Task: estimate the r²SCAN result for InIr2Sc in P4/mmm.
Answer: resistivity times mean free path, ρλ (in the basal plane) 35.73 10⁻¹⁶ Ω m² and resistivity times mean free path, ρλ (along c) 20.34 10⁻¹⁶ Ω m²

Q: What does PBEsol give for Al4BaS4Se4Sr in C222 (remark: doubtful)?
A: The mean electron mass is 0.41 electron masses.

Q: What does r2SCAN+rVV10+SOC give for Al4As7In3 in R3m?
A: The energy of formation is -0.48 eV per atom.

Task: estimate the HSE06 result for Cs3K3BrCl2I3 in Cm (remark: doubtful: it includes the strain energy of another functional's geometry).
Answer: energy of mixing from CsKBrI and CsKClI in the R3m structure 0.978 meV/atom

Q: What does LDA give for Li2Al2SSe3 in C2 (remark: doubtful: it includes the strain energy of another functional's geometry)?
A: The energy of formation is -1.15 eV per atom.

Q: What does r²SCAN give for K2NbO6Ta in Imm2?
A: The mean distance from Ta to its 6 nearest neighbours is 2.004 Å.

Task: estimate the HSEsol+SOC result for AgHf2Pd3 in P4mm (+0.5% axial strain in the [001] direction).
Answer: volume 16.8 Å³ per atom

Q: What does PBEsol on HSE06 bands + spin-orbit coupling give for MgGaAlO4 in R3m?
A: The electron mobility at 300 K (mean over directions) is 170.5 cm²/(V s), the electron mobility at 300 K (in the basal plane) is 181.8 cm²/(V s) and the electron mobility at 300 K (along c) is 148.1 cm²/(V s).